| compound | system | theory | remark | ΔETS relative to the clean surface (gas-phase reference for both) [eV] |
|---|---|---|---|---|
| *SiH3CH3 decomposition to *CH3 + *SiH3 over the Si-terminated (10-12) facet of TaSi2 already covered by 15.7 F adatoms per nm² | A = 1.53 nm² | rev-vdW-DF2 | this method missed its lab check on clean surfaces' barriers; the layer has a lower arrangement that the search missed; the barrier may be too high, as the path starts above the reactants' lowest state; the surface itself rearranges; counts from the reactant's rearranged layer; the top may be too high, as its layer is in a higher form than the reactant's; the search may have missed a lower arrangement of the layer; may include a further rebuilding of the surface; the clean surface's value is doubtful | 0.96 |
| decomposition of adsorbed Si2Cl6 to adsorbed SiCl2SiCl3 and adsorbed Cl on silicon-terminated tetragonal MoSi2(112) with 16.9 extra silicon atoms preadsorbed per square nanometer | A = 1.24 nm² | optB88-vdW//rev-vdW-DF2 | the same calculation in rev-vdW-DF2 missed its lab check on clean surfaces' barriers; the layer has a lower arrangement that the search missed; the surface itself rearranges; counts from the reactant's rearranged layer; DFT didn't follow the whole path; the clean surface's value is doubtful | -0.14 |
| reaction Rh(EtCp)(chd)* → Rh(cyclo[C(CHCH3)CHCHCHCH])(chd)* + H* on Rh(111) precovered with 5.7 NH per nm² | 1.57 nm² cell, chd: 1,3-cyclohexadiene | r2SCAN+rVV10//rev-vdW-DF2 | the same calculation in rev-vdW-DF2 missed its lab check on clean surfaces' barriers; the barrier may be too high, as the path starts above the reactants' lowest state; the slab's lower magnetic state isn't used; it binds differently on the clean surface | 1.38 |
| reaction Al(N(CH3)2)3* → Al(N(CH3)2)2* + N(CH3)2* on Al/Ni-terminated NiAl(110) precovered with 3.0 (Cp) per nm² | A = 1.64 nm² | r2SCAN+rVV10//rev-vdW-DF2 | the same calculation in rev-vdW-DF2 missed its lab check on clean surfaces' barriers; the layer rearranges into a higher form than its reference, and a lower one may exist; it binds differently on the clean surface | 2.63 |
| reaction RhCl(CO)2* → Rh(CO)2* + Cl* on Si-terminated MnP-type RhSi(011) (axes b < a < c) precovered with 7.6 I per nm² | A = 1.58 nm² | rev-vdW-DF2 | this method missed its lab check on clean surfaces' barriers; the saddle is mainly another motion than the bond's breaking; it binds differently on the clean surface | 3.12 |
| reaction Si3H8* → SiH3SiH2SiH2* + H* on Si-terminated NbSi2(10-12) precovered with 7.8 CH3 per nm² | A = 1.53 nm² | optB88-vdW//rev-vdW-DF2 | the same calculation in rev-vdW-DF2 missed its lab check on clean surfaces' barriers; the surface itself rearranges; may include a further rebuilding of the surface; getting through the layer probably has a higher barrier; it binds differently on the clean surface | 0.75 |
| reaction Ni(CH2CHCH2)(Cp)* → Ni(CH2CCH2)(Cp)* + H* on Si-terminated NiSi2(111) precovered with 2.6 N(CH3)2 per nm² | A = 1.15 nm² | RPBE//rev-vdW-DF2 | the clean surface's value is doubtful; it binds differently on the clean surface | 1.88 |
| the reaction WOCl4* → WCl4* + O* on Si-terminated tetragonal WSi2(112) precovered with 6.4 Cl per nm² | 1.24 nm² cell | RPBE//rev-vdW-DF2 | the layer has a lower arrangement that the search missed; the saddle has no imaginary mode on a rigid slab; the surface itself rearranges; the layer rearranges into a higher form than its reference, and a lower one may exist; may include a further rebuilding of the surface; the clean surface was searched harder than the layer; DFT didn't follow the whole path; the saddle is mainly another motion than the bond's breaking; it binds differently on the clean surface | 3.03 |
| Si3H8* → SiH3SiH2* + SiH3* step on a mixed Ni/Si-terminated NiSi(111) slab carrying 1.9 co-adsorbed acac per nm² | 1.54 nm² cell, acac: acetylacetonate | RPBE//rev-vdW-DF2 | the surface itself rearranges; only an estimate, as no saddle converged; the clean surface's cell may differ in width | 0.91 |
| reaction CH3CH(CH2)CH3* → CH3C(CH2)CH3* + H* on Al-terminated θ-CuAl2(001) precovered with 2.7 (Cp) per nm² | A = 1.83 nm² | r2SCAN+rVV10//rev-vdW-DF2 | the same calculation in rev-vdW-DF2 missed its lab check on clean surfaces' barriers; the layer rearranges into a higher form than its reference, and a lower one may exist; it binds differently on the clean surface; the clean surface's cell may differ in width | 1.20 |
| the reaction MoCl4* + H* → MoCl3* + HCl* on Mo(321) precovered with 10.8 H per nm² | 1.11 nm² cell | r2SCAN+rVV10//rev-vdW-DF2 | the same calculation in rev-vdW-DF2 missed its lab check on clean surfaces' barriers; the layer rearranges into a higher form than its reference, and a lower one may exist; only an estimate, as no saddle converged; the clean surface's value is doubtful | 0.80 |
| decomposition of SiH3CH3* to CH3* + SiH3* on Cl-covered Co/Si-terminated CoSi(100) at 8.5 Cl/nm² | A = 1.17 nm² | r2SCAN+rVV10//rev-vdW-DF2 | the same calculation in rev-vdW-DF2 missed its lab check on clean surfaces' barriers; the saddle has no imaginary mode on a rigid slab; the layer rearranges into a higher form than its reference, and a lower one may exist; the slab's lower magnetic state isn't used; it binds differently on the clean surface; the clean surface's value is doubtful | 2.85 |
| surface reaction SiCl4* → SiCl3* + Cl* on the (110) face of CsCl-type RuSi with mixed Ru–Si termination and 3.1 preadsorbed PF3 per nm² | A = 0.97 nm² | optB88-vdW//rev-vdW-DF2 | the same calculation in rev-vdW-DF2 missed its lab check on clean surfaces' barriers; DFT didn't follow the whole path; the clean surface's value is doubtful | 0.21 |
| Ru(CH2CHCHCH2)(CO)3* + O* → Ru(CH2CHCHCH)(CO)3* + OH* over Ru(0001) at an O precoverage of 10.1 per nm² | A = 1.59 nm² | optB88-vdW//rev-vdW-DF2 | the same calculation in rev-vdW-DF2 missed its lab check on clean surfaces' barriers; the clean surface's cell may differ in width; it binds differently on the clean surface | 2.40 |
| the reaction SiHCl3* → SiHCl2* + Cl* on Si-terminated Mo3Si(110) precovered with 3.7 PF3 per nm² | 1.35 nm² cell | r2SCAN+rVV10//rev-vdW-DF2 | the same calculation in rev-vdW-DF2 missed its lab check on clean surfaces' barriers; a lower path, on which other bonds change too, may exist; it binds differently on the clean surface; the clean surface's value is doubtful | 0.67 |
| reaction IrCp(CO)2* → Ir(cyclo[CCHCHCHCH])(CO)2* + H* on Ir(111) precovered with 7.4 O per nm² | A = 1.61 nm² | rev-vdW-DF2 | this method missed its lab check on clean surfaces' barriers; the barrier may be far too high, as the path may not begin at the reactant's lowest pose; it binds differently on the clean surface | 2.11 |